DFT results

With PBEsol, we obtain for Al2Ni (I4/mcm) a formation energy from the elements of -0.49 eV atom⁻¹.
With RPA@r2SCAN, we obtain for NaCl3 (sodium trichloride) (R-3m) (remark: doubtful: it includes the strain energy of another functional's geometry) a formation energy from the elements of -1.01 eV atom⁻¹.
With PET-MAD-S 1.6 (machine-learned potential), we obtain for MgSbF5 (Immm) a formation energy from the elements of -2.92 eV atom⁻¹.
Calculations on CoPtNi4Al8 (P2/m) with PBEsol yield a formation energy from the elements of -0.67 eV atom⁻¹.
Calculations on MgHf5 (P-62m) with r2SCAN yield a formation energy from the elements of 0.07 eV atom⁻¹.
With SCAN+rVV10, we obtain for ScAgZrSe4 (Imma) (remark: doubtful: it includes the strain energy of another functional's geometry) a formation energy from the elements of -1.36 eV atom⁻¹.
Calculations on Sc3Ga (Immm) with SevenNet-0 (machine-learned potential) yield a formation energy from the elements of -0.36 eV atom⁻¹.
With WC, we obtain for Ru5Ge2Si3 (P2/m) (remark: doubtful: it includes the strain energy of another functional's geometry) a formation energy from the elements of -0.51 eV atom⁻¹.